First-principles data

- m-HfO2, substitutional iridium impurity at the hafnium site (IrHf), charge 0, spin 1/2, about C1 symmetry, nucleus: O with 1 Ir at 2.13 Å and 3 Hf at 2.17 to 2.32 Å, 2.13 Å from the atom with the most spin: r2SCAN on HSE06 geometries (remark: in a test radical the isotropic part was over 25% off the all-electron value) isotropic ¹⁷O hyperfine constant A_iso -8.58 MHz, ¹⁷O dipolar hyperfine coupling T (A∥ = a_iso + 2T) -3.76 MHz